crystal, symmetry, method, result
LaAgBiF, "P4/nmm, tetragonal", DFT-r2SCAN, theoretical smallest valence-to-conduction band gap at the same k-point 0.266 eV
Pt8Cu, "I4/mmm, tetragonal", SOGGA, cell volume per atom 14.5 Å³ per atom